| Formula | Space group | lab value | Functional | Formation energy [eV/atom] |
|---|---|---|---|---|
| CrMoS4 | P-6m2 | - | r²SCAN+rVV10 | -0.8 |
| BaLaCuTeSe₂ | Pnma | - | r²SCAN+rVV10 | -1.7 |
| KPu₂SnCl₈ (potassium plutonium tin chloride) | P2/m | - | r²SCAN+U | -2.0 |
| TiTaGaN | P-6m2 | - | r2SCAN | -1.0 |
| C11H8BrNO3 | P-1 | - | r²SCAN+rVV10 | -0.1 |
| Nb14WMo | Cmmm | - | r2SCAN | 0.0 |
| intermetallic Ag₂In₂Bi | P4/mbm | - | r2SCAN | 0.1 |
| intermetallic LaYRu₂Sn₂ | Cm | - | r2SCAN | -0.6 |
| VF₅ (vanadium fluoride) | Pnma | VF5 (orthorhombic, Pnma): formation enthalpy -1481 kJ/mol, or -2.558 eV/atom | r²SCAN+rVV10 | -2.9 |
| Cs₃K₃MnCl₈ (cesium potassium manganese chloride) | R-3m | - | r²SCAN+U+rVV10 | -2.1 |
| Ca3Gd2Sb3O14 | C2/m | - | r2SCAN | -2.6 |
| intermetallic MgZrIn₂ | Cmmm | - | r2SCAN | -0.3 |